Simulation summary

- Zn on Hf's site near the interface of amorphous HfO2 on amorphous In3GaZn2O8, 0.9 Å into the amorphous HfO2 from interface 2, at a site bonded to 8 O: HISS (remark: one site in one model; includes a wider rearrangement of the stack; involves a charge at which the stack's own anions bond to each other; not converged with the cell's size; the same calculation in HSE06 missed its lab check) effective correlation energy U (charge +1) -0.31 eV
- rutile titanium dioxide [#136], Mg dopant on a Ti site paired with the O vacancy, charge +1, spin 1/2, about C1 symmetry, nucleus: O with 3 Ti at 1.92 to 2.10 Å, 2.59 Å from the atom with the most spin: PBEsol on HSE06 geometries (remark: this charge is never the stable one; the sign means little, as η is near 1) quadrupole coupling eQVzz/h of ¹⁷O -1.28 MHz
- Re diffusing along the Σ11 (113)[1-10] STGB of fcc Rh: r2SCAN meta-GGA (remark: this method missed its lab check; not relaxed in its magnetic state) activation energy in the easiest direction minus the bulk's -1.61 eV, activation energy in the easiest direction minus the bulk's, plus the segregation energy -1.62 eV
- NH2 adsorbate on Ru(0001) with a preadsorbed Me-amd density of 3.1 nm⁻², 1.59 nm² cell, Me-amd: N,N'-dimethylacetamidinate: rev-vdW-DF2 shortest bond from adsorbate N to surface Ru 2.12 Å, longest N-H bond length within the adsorbate 1.03 Å
- initially bare NiSi(010), in the setting Pnma, whose b is the shortest axis, after adsorbing 0.9 O per nm², removal of one surface atom as SiO(g), 1.13 nm² cell: RPBE//r2SCAN+rVV10 (remark: not checked against measurements; a rebuilt layer, which a real surface needn't reach; an upper bound; the starting surface has a lower form) removal energy (at the easiest site found, with any ligands taken from the surface) 3.11 eV
- reaction Hf(N(CH3)2)Cp(NH)* → Hf(N(CH3)2)CpN* + H* on Hf/N-terminated HfN(100): harmonic transition-state theory on optB88-vdW//rev-vdW-DF2 (remark: the same calculation in rev-vdW-DF2 missed its lab check on barriers; the barrier may be too low, as DFT didn't follow the whole path) log10 of the forward rate constant in s⁻¹ (200 °C) -2.7, log10 of the forward rate constant in s⁻¹ (300 °C) 0.1, log10 of the forward rate constant in s⁻¹ (400 °C) 2.0, log10 of the backward rate constant in s⁻¹ (300 °C, per site at unit coverages) 1.2
- cubic gallium phosphide, Sc dopant on a Ga site, charge 0, atom: P with 3 Ga at 2.35 Å and 1 Sc at 2.51 Å, 2.5 Å from the defect: HSE06 ΔSCF on r2SCAN geometries (remark: such values missed their lab check, which had only other elements; one k-point can split like atoms by about 0.3 eV) core-level P 2p binding-energy shift (relative to the perfect crystal) -0.40 eV
- tetragonal zirconium silicate [#141], N dopant on an O site paired with a N dopant on an O site, charge -1, spin 1/2, about C1 symmetry, nucleus: Si with 3 O at 1.62 to 1.63 Å and 1 N at 1.71 Å, 1.71 Å from the atom with the most spin: r2SCAN on HSE06 geometries (remark: this charge is never the stable one) net spin on the atom (in its Voronoi cell) 0.010 electrons
- HfZrO4 [Pc], Y on Hf's site next to a vacancy of O, polar orthorhombic phase, Hf and Zr in alternate (001) planes, charge 0, spin 1/2, on the O site with 2 Hf and 1 Zr at a mean 2.11 Å, about C1 symmetry, nucleus: Zr with 7 O at 2.04 to 2.28 Å, 3.54 Å from the atom with the most spin: r2SCAN on HSE06 geometries quadrupole coupling eQVzz/h of ⁹¹Zr 22.3 MHz, net spin on the atom (in its Voronoi cell) 0.007 electrons
- an extra Be atom in amorphous TaB2, relaxed from the largest voids, mean over sites: PBEsol on r2SCAN geometries (remark: not checked against measurements; a learned potential made the glass) solution energy (against bulk Be) -0.29 eV
- dissociation step *SiI2CH3 → *CH3 + *SiI2 on the (0001) facet of Ti5Si3 terminated by both Si and Ti: rev-vdW-DF2 (remark: the program warned about an electronic state) C-Si distance in the transition state (breaking bond) 2.91 Å, magnitude of the transition state's imaginary frequency (rigid slab) 155 cm-1, net Bader charge on the adsorbate in the transition state -1.25 e, zero-point correction to the forward barrier -0.07 eV
- Re + Os system (two neutral atoms in free space), ΔE = E_pair − ΣE_atom, lowest electronic state identified: scalar-relativistic Hartree-Fock (remark: not checked against measurements) interaction energy (1 Å apart) 288.3 eV